Calculated properties

Sn, (100) film, about 9 Å thick, with Ge for the outermost Sn by DFT-PBEsol → average DOS within approximately ±0.2 eV of the Fermi level 0.546 states/eV per atom
wurtzite AlN (P63mc), C substituting for N, 5.56% C by DFT-r2SCAN → unit-cell edge length a 3.125 Å, lattice constant c 4.963 Å, doped-site bond distance d$_{avg}$, averaged over the 4 nearest neighbours 1.959 Å, ΔV/V (per-atom volumes) 1.013 %